DFT results

Crystal, Case, Functional, Remark, Result
"dried amorphous SiO2, with strained, exposed Si and 1.4 free OH per nm²", "band of the bend of OH bonded to Si (mixed with the Si-O stretch of OH bonded to Si; the lower in wavenumber of 2 such; one mode per cell), 1.5 nm² cell", r2SCAN+rVV10, "such values missed their lab check in r2SCAN+rVV10; one small patch, and a learned potential made the glass", harmonic wavenumber 835 cm-1; harmonic wavenumber with D in place of H 697 cm-1
a-Si3N4 with NH2 and NH surface densities of 4.3 and 4.3 nm⁻², "band of the antisymmetric N-H stretch of NH2 bonded to Si (the higher in wavenumber of 2 such; one mode per cell), 1.2 nm² supercell", rev-vdW-DF2, "such values missed their lab check in r2SCAN+rVV10; one small patch, and a learned potential made the glass", harmonic wavenumber 3500 cm-1
(2×1)-reconstructed Si(100) surface with each dimer capped by one NH2 and one H and all NH2 on the same side of the row, "band of the antisymmetric Hf-Cl stretch of Cl bonded to Hf (mixed with the motion of the slab's own bonds; one mode per cell) at the reacting site after the step N-H* + HfCl4 → N-HfCl3* + HCl, 1.2 nm² supercell", rev-vdW-DF2, "the product may have lower forms; less sure, as it couples to atoms that were held", harmonic wavenumber 322 cm-1